| formula | space group | system | theory | result |
|---|---|---|---|---|
| MgCd₂ZnO₄ | Pm, monoclinic | - | PBE+D4 | hole effective mass (harmonic mean over directions) 0.422 m_e |
| Al4HfZrC5 | R3m | -3% biaxial strain in the (0001) plane | DFT-r2SCAN | theoretical electronic band gap 0.0 eV |
| zinc-blende GaN | - | +1.5% [111] uniaxial strain | GFN1-xTB (tight binding) | strain energy per atom 1.508 meV/atom; stress along the uniaxial loading direction (positive for tension) 2.479 GPa |
| Mn₃Fe₉Co₄ | Pmmm, orthorhombic | +1.5% [001] uniaxial strain | SevenNet-l3i5 (machine-learned potential) | average volume per atom 11 Å³ per atom |
| Ge₃ZrO₈ | P4̄m2, tetragonal | - | HSE06@PBE | theoretical electronic band gap 3.1 eV |
| InGaAlSb₃ | Imm2, orthorhombic | -1% [001] uniaxial strain | PBE+D3 | average volume per atom 32 Å³ per atom |
| Ge2PbC3 | - | sheet, +4.8% biaxial strain in its plane | DFT-PBE | average DOS within approximately ±0.2 eV of the Fermi level 0.153 states/eV per atom |
| CdZnO₂ | P3m1, trigonal | biaxially strained by -0.5% in the (0001) plane | DFT-HSE06 | theoretical E_g (direct) 0.937 eV |